DFT results

Within HSE06, K2SeSO5 in P1 is found to have a calculated energy band gap of 5.45 eV.
In2AlBSb4 in Amm2, no. 38 was studied in PBEsol, where its polycrystalline transverse sound velocity equals 2.173 km s⁻¹ and its Debye temperature from elastic constants equals 236.1 K.
SiSn in Pmma (at 2 GPa) was studied in r2SCAN0, where its mean atomic volume equals 25.8 Å³ per atom.
Cs2SrMnI2Br4 in I4/mmm, no. 139 was studied in vdW-DF-cx, where its largest atomic spin magnetic moment equals 4.562 μ_B.